{"formula": "Ir2Rh2CoCa2B4", "sg": "#69", "xc": "r2SCAN", "states at the Fermi level per eV per atom of its element (Ca 3d)": 0.14, "states at the Fermi level per eV per atom of its element (Co 3d)": 0.81, "states at the Fermi level per eV per atom of its element (Rh 4d)": 0.40, "states at the Fermi level per eV per atom of its element (Ir 5d)": 0.27, "states at the Fermi level per eV per atom of its element (B 2p)": 0.22}
{"formula": "Zn2Pd13", "sg": "#2", "xc": "r2SCAN", "states at the Fermi level per eV per atom of its element (Pd 4d)": 1.24, "states at the Fermi level per eV per atom of its element (Zn 3d)": 0.010}
{"formula": "CaRhAs", "sg": "P-62m", "xc": "r2SCAN", "states at the Fermi level per eV per atom of its element (Ca 3d)": 0.10, "states at the Fermi level per eV per atom of its element (Rh 4d)": 0.31, "states at the Fermi level per eV per atom of its element (As 4s)": 0.009, "states at the Fermi level per eV per atom of its element (As 4p)": 0.17}
{"formula": "SnLa2Si", "sg": "#11", "xc": "r2SCAN", "states at the Fermi level per eV per atom of its element (La 5d)": 0.77, "states at the Fermi level per eV per atom of its element (La 4f)": 0.071, "states at the Fermi level per eV per atom of its element (Sn 5s)": 0.013, "states at the Fermi level per eV per atom of its element (Sn 5p)": 0.23, "states at the Fermi level per eV per atom of its element (Si 3p)": 0.19}
{"formula": "Y2Pd5Ga", "sg": "I4mm", "xc": "r2SCAN", "states at the Fermi level per eV per atom of its element (Y 4d)": 0.27, "states at the Fermi level per eV per atom of its element (Pd 4d)": 0.13, "states at the Fermi level per eV per atom of its element (Ga 4s)": 0.088, "states at the Fermi level per eV per atom of its element (Ga 4p)": 0.47}
{"formula": "FeNbHfSi2", "sg": "#12", "xc": "r2SCAN", "states at the Fermi level per eV per atom of its element (Hf 5d)": 0.53, "states at the Fermi level per eV per atom of its element (Nb 4d)": 1.04, "states at the Fermi level per eV per atom of its element (Fe 3d)": 1.00, "states at the Fermi level per eV per atom of its element (Si 3p)": 0.11}
{"formula": "Sn2Pt9Ta", "sg": "#123", "xc": "r2SCAN", "states at the Fermi level per eV per atom of its element (Ta 5d)": 0.46, "states at the Fermi level per eV per atom of its element (Pt 5d)": 0.23, "states at the Fermi level per eV per atom of its element (Sn 5s)": 0.011, "states at the Fermi level per eV per atom of its element (Sn 5p)": 0.38}
{"formula": "In3RhLa", "sg": "#62", "xc": "r2SCAN", "states at the Fermi level per eV per atom of its element (La 5d)": 0.78, "states at the Fermi level per eV per atom of its element (La 4f)": 0.099, "states at the Fermi level per eV per atom of its element (Rh 4d)": 0.53, "states at the Fermi level per eV per atom of its element (In 5s)": 0.036, "states at the Fermi level per eV per atom of its element (In 5p)": 0.32}